Computed values

With DFT-PBEsol, we obtain for Al2AuCuSe4 in #82 (at 2 GPa) a volume of 22.1 Å³/atom.